Computed values

monoclinic SnZnO3 (C2/m)
functional: MACE-MPA-0+D3(BJ) (machine-learned potential)
bulk modulus: 128 GPa

GaAs (R-3m), (0001) surface, 20.0 Å film
functional: PET-OMAD-S (machine-learned potential)
surface energy: 0.94 J/m2
experiment: GaAs (zinc-blende, F-43m): surface energy 0.86 J/m² ((110) face)

Rb2NaFeF6 (Fm-3m), Ba substituting for Rb, 1 in 8
functional: DFT-r2SCAN
lattice constant a: 8.421 Å
mean distance from the doped site to its 12 nearest neighbours: 2.860 Å
change in volume per atom: -0.042 %

CoAgAl2 (P4/mmm), (110) surface, 4.0 Å film
functional: vdW-DF-C09
density of states within about 0.2 eV of the Fermi level: 0.710 states/eV per atom
largest spin moment on one atom: 0.179 μB